DFT results

We ran HISS on a (101̄0)-oriented surface of hexagonal ScS (space group P6₃/mmc, hexagonal) (6.1 Å film) and found that its work function is 3.49 eV.
When a (100)-oriented surface of tetragonal Zn₂Rh₂Ba (space group I4/mmm, tetragonal) (4.5 Å film) is calculated with PBEsol, the work function is 3.54 eV.